Simulation summary

Task: estimate the r2SCAN with HSE06 band edges result for nitrogen at the oxygen position (NO) in InSbO$_4$ (indium antimonate) [P2$_1$/c] (Wyckoff 4e, x = 0.36, y = 0.71, z = 0.67) (remark: further charges may be stable).
Answer: number of unpaired electrons (q = 0) 1 and number of unpaired electrons (q = -1) 0.00

Q: What does r2SCAN with HSE06 band edges give for Cl on O's site in AgCuO2 [C2/m]?
A: The number of unpaired electrons (q = +1) is 0.00 and the number of unpaired electrons (q = 0) is 1.

Task: estimate the r2SCAN with HSE06 band edges result for nitrogen at the oxygen position (NO) in normal spinel magnesium orthotitanate [Fd$\bar{3}$m].
Answer: number of unpaired electrons (q = +1) 2, number of unpaired electrons (q = 0) 1 and number of unpaired electrons (q = -1) 0.00

Task: estimate the r2SCAN with HSE06 band edges result for fluorine at the oxygen position (FO) in clinopyroxene CaZnGe$_2$O$_6$ (Wyck. 8f, x/a = 0.14, y/b = 0.26, z/c = 0.66).
Answer: number of unpaired electrons (q = +1) 0.00, number of unpaired electrons (q = 0) 1 and number of unpaired electrons (q = -1) 0.00

Q: What does r2SCAN with HSE06 band edges give for aluminum in an interstitial position ($\mathrm{Al_{i}}$) in ceria (CeO$_2$) [Fm$\bar{3}$m] (remark: further charges may be stable)?
A: The number of unpaired electrons (q = +3) is 0.00 and the number of unpaired electrons (q = +2) is 1.

Task: estimate the r2SCAN with HSE06 band edges result for fluorine at the oxygen position (FO) in scheelite-type potassium periodate.
Answer: number of unpaired electrons (q = +1) 0.00, number of unpaired electrons (q = 0) 1 and number of unpaired electrons (q = -1) 0.00

Task: estimate the r2SCAN with HSE06 band edges result for arsenic at the nitrogen position (AsN) in AlN (aluminum nitride).
Answer: number of unpaired electrons (q = +2) 2, number of unpaired electrons (q = +1) 1 and number of unpaired electrons (q = 0) 0.00

Q: What does r2SCAN+rVV10 with HSE06 band edges give for a native tellurium interstitial ($\mathrm{Te_{i}}$) in Ba$_5$SnTe$_6$ [C2/m] (remark: further charges may be stable)?
A: The number of unpaired electrons (q = +4) is 0.00, the number of unpaired electrons (q = +2) is 0.00, the number of unpaired electrons (q = +1) is 1, the number of unpaired electrons (q = 0) is 0.00 and the number of unpaired electrons (q = -2) is 0.00.

Task: estimate the r2SCAN+rVV10 with HSE06 band edges result for silicon at the gallium position (SiGa) in GaTeCl [Pnnm].
Answer: number of unpaired electrons (q = +1) 0.00, number of unpaired electrons (q = 0) 1 and number of unpaired electrons (q = -1) 0.00

Task: estimate the r2SCAN+rVV10 with HSE06 band edges result for Ca vacancy in CaLaAgTe3 [P21/m].
Answer: number of unpaired electrons (q = -1) 1 and number of unpaired electrons (q = -2) 0.00

Task: estimate the r2SCAN+rVV10 with HSE06 band edges result for nitrogen at the sulfur position (NS) in InGaS$_3$ [Cmc2$_1$] (4a position with (x, y, z) = (0, 0.28, 0.24)).
Answer: number of unpaired electrons (q = +2) 1, number of unpaired electrons (q = +1) 0.00, number of unpaired electrons (q = 0) 1 and number of unpaired electrons (q = -1) 0.00

Task: estimate the r2SCAN+rVV10 with HSE06 band edges result for a vacant arsenic site (VAs) in Sr$_3$AlAs$_3$ [Cmce] (on the 16g position, fractional coordinates 0.16, 0.2, 0.62) (remark: further charges may be stable).
Answer: number of unpaired electrons (q = +3) 0.00, number of unpaired electrons (q = +2) 1 and number of unpaired electrons (q = +1) 0.00

Q: What does r2SCAN with HSE06 band edges give for a copper antisite on the magnesium site (CuMg) in Cu$_2$MgO$_4$ [I4$_1$/a]?
A: The number of unpaired electrons (q = +1) is 2 and the number of unpaired electrons (q = 0) is 1.

Q: What does r2SCAN with HSE06 band edges give for a native bismuth interstitial ($\mathrm{Bi_{i}}$) in Bi$_4$Ti$_3$O$_{12}$ (bismuth titanate) [Pc] (remark: From another starting structure this defect rearranged the whole cell, so a lower form exists, its energies are upper limits, and its levels may be wrong)?
A: The number of unpaired electrons (q = +5) is 0.00, the number of unpaired electrons (q = +4) is 1, the number of unpaired electrons (q = +3) is 0.00, the number of unpaired electrons (q = +1) is 0.00 and the number of unpaired electrons (q = -1) is 0.00.

Task: estimate the r2SCAN with HSE06 band edges result for a vacant yttrium site (VY) in YNbO$_4$ (yttrium niobate) [C2/m] (remark: By its imaginary polar vibration the perfect crystal would distort at 0 K, and these numbers are for the undistorted form).
Answer: number of unpaired electrons (q = +3) 0.00, number of unpaired electrons (q = +2) 1, number of unpaired electrons (q = +1) 2 and number of unpaired electrons (q = -3) 0.00

Task: estimate the r2SCAN+rVV10 with HSE06 band edges result for carbon at the oxygen position (CO) in Te$_4$O$_9$ [R$\bar{3}$] (Wyck. 18f, x/a = 0.03, y/b = 0.77, z/c = 0.55) (remark: further charges may be stable).
Answer: number of unpaired electrons (q = +4) 0.00, number of unpaired electrons (q = +3) 1, number of unpaired electrons (q = +2) 0.00, number of unpaired electrons (q = +1) 1 and number of unpaired electrons (q = 0) 0.00

Task: estimate the r2SCAN with HSE06 band edges result for a zinc antisite on the copper site (ZnCu) in Ca$_3$Cu$_2$Zn$_2$As$_4$ [P$\bar{3}$m1].
Answer: number of unpaired electrons (q = +1) 0.00 and number of unpaired electrons (q = 0) 1

Q: What does r2SCAN with HSE06 band edges give for hydrogen in an interstitial position ($\mathrm{H_{i}}$) in PdSO$_4$ (palladium sulfate) [C2/c]?
A: The number of unpaired electrons (q = +1) is 0.00, the number of unpaired electrons (q = 0) is 1 and the number of unpaired electrons (q = -1) is 0.00.

Q: What does r2SCAN with HSE06 band edges give for Al on Sn's site in SrSnV2O8 [C2/c]?
A: The number of unpaired electrons (q = +1) is 0.00, the number of unpaired electrons (q = 0) is 1 and the number of unpaired electrons (q = -1) is 0.00.

Task: estimate the r2SCAN with HSE06 band edges result for carbon at the oxygen position ($\mathrm{C_{O}}$) in ilmenite-type CuVO$_3$ [R$\bar{3}$].
Answer: number of unpaired electrons (q = -1) 1 and number of unpaired electrons (q = -2) 0.00

Task: estimate the r2SCAN with HSE06 band edges result for nitrogen at the tellurium position (NTe) in RhGeTe [Pbca].
Answer: number of unpaired electrons (q = 0) 1 and number of unpaired electrons (q = -1) 0.00

Task: estimate the r2SCAN+rVV10 with HSE06 band edges result for fluorine at the selenium position (FSe) in Si$_2$Se [Cmcm].
Answer: number of unpaired electrons (q = 0) 1 and number of unpaired electrons (q = -1) 0.00

Q: What does r2SCAN with HSE06 band edges give for Mn on Hf's site in α-NaFeO2-type SrHfN2 [R-3m] (remark: further charges may be stable)?
A: The number of unpaired electrons (q = 0) is 3 and the number of unpaired electrons (q = -1) is 4.

Q: What does r2SCAN with HSE06 band edges give for zirconium at the scandium position (ZrSc) in Sc$_4$In$_2$O$_9$ [P$\bar{3}$c1] (Wyckoff position 4d (1/3, 2/3, 0.02))?
A: The number of unpaired electrons (q = +1) is 0.00, the number of unpaired electrons (q = 0) is 1 and the number of unpaired electrons (q = -1) is 0.00.